Task: estimate the transition-state theory on rev-vdW-DF2//r2SCAN+rVV10 (no better than guessing on published processes) result for the initial uptake of Si2H6 with no inhibitor on clean silicon (100) with p(2×2) buckled dimers versus amorphous SiO2 with OH groups at a density of 4.1 nm⁻² (precursor partial pressure 10 Pa) (remark: this method missed its lab check on sticking probabilities; first steps on ideal surfaces, not a film's selectivity; one patch of a glass that a learned potential made; the slab has a lower form; this approach missed its lab check on selectivity).
Answer: log10 of the uptake rate on bare Si over that on SiO2 (400 °C) 9.7